Computed values

short-circuited IrO₂(100)/Pca2_1-Hf₀.₅Zr₀.₅O₂(001)/IrO₂(100) heterostructure with each electrode terminated by its O plane, 8 cation planes thick, ordered alloy, rutile IrO2 strained to fit the film, abrupt single-domain model, polarization counted from cubic fluorite, with 1/2 N added for each outermost cation at its top interface, polarized toward the top interface, at the interface that the polarization points toward / r2SCAN+rVV10 (remark: not checked against measurements; the film reconstructed here) / areal density of contacts from the film's Zr to the electrode's Ir: 7.6 per nm² / shortest length of contacts from the film's Zr to the electrode's Ir: 3.05 Å / mean length of contacts from the film's Zr to the electrode's Ir: 3.45 Å